{"formula": "Na3AgO2", "sg": "Ibam", "case": "Na vacancy, site 8g at 0 0.26 0.25, in the growth that favours it most", "xc": "r2SCAN with HSE06 band edges", "remark": "further charges may be stable", "defect formation energy ΔH_D,q (q = -1, E_F = E_V) [eV]": 1.39}
{"formula": "BaNdInO4 (100)", "sg": "P21/c, No. 14", "case": "terminated by O over Ba, from the bulk band edges", "xc": "HSE06", "remark": "4f levels left out", "E_vac − E_VBM [eV]": 6.84}
{"formula": "LiAuBr4", "sg": "P21/c, No. 14", "xc": "r2SCAN+rVV10", "1L electron affinity [eV]": 5.74, "layer thickness between outermost atomic planes [angstrom]": 3.34, "bulk interlayer spacing [angstrom]": 6.01, "shortest interlayer contact [angstrom]": 3.54}
{"formula": "AlTiN2 (110)", "sg": "P4/mmm, No. 123", "case": "terminated by AlTiN2 over AlTiN2", "xc": "r2SCAN", "outward displacement of the outermost Al atoms relative to the slab centre [angstrom]": -0.10, "outward displacement of the outermost Ti atoms relative to the slab centre [angstrom]": -0.10}
{"formula": "LiYW2O8 (011)", "sg": "P2/c, No. 13", "case": "terminated by O over half a plane of Li2O2 and W, from the bulk band edges", "xc": "HSE06", "conduction band minimum below the vacuum level [eV]": 3.64}
{"formula": "Mn0.5Rh0.5Sn2", "sg": "I4/mcm, No. 140", "case": "random solid solution", "xc": "r2SCAN", "average volume per atom [Å^3/atom]": 20.4}
{"formula": "Zr6ZnSn (100)", "sg": "Pm-3, No. 200", "case": "terminated by Zr over Zr2Sn", "xc": "r2SCAN", "E_vac − E_F [eV]": 3.17}
{"formula": "berlinite (AlPO4)", "sg": "P3121", "case": "interstitial O", "xc": "r2SCAN with HSE06 band edges", "trap level E_t − E_v (0/+) [eV]": 1.32, "trap depth E_c − E_t (0/+) [eV]": 6.39, "trap level E_t − E_v (-/0) [eV]": 3.94, "trap depth E_c − E_t (-/0) [eV]": 3.77, "trap level E_t − E_v (2-/-) [eV]": 4.26, "trap depth E_c − E_t (2-/-) [eV]": 3.45}